## (0 1 0)-oriented Sc5PtBi5PbSr12O36 surface (P1, no. 1)
DFT (r2SCAN) results
remark: may be polar
surface energy: 1.16 J/m2